Computed values

| Compound | Symmetry | Functional | Volume per atom [A^3/atom] |
|---|---|---|---|
| NbSe$_4$W | P-6m2 | rev-vdW-DF2 | 21.7 |